With rev-vdW-DF2, we obtain for the band of the bend of CH bonded to two C (mixed with the motion of the slab's own bonds; the 8th highest in wavenumber of 8 such; one mode per cell) at the reacting site after the step O-H* + SiPh(OMe)3 → O-SiPh(OMe)2* + MeOH on SiO2(101) (α-cristobalite, 4.9 single silanols/nm²) (1.6 nm² surface cell) (remark: not checked against measurements; the product may have lower forms; less sure, as it couples to atoms that were held) an I_IR per cell (E ⊥ surface) of 0.2 km/mol.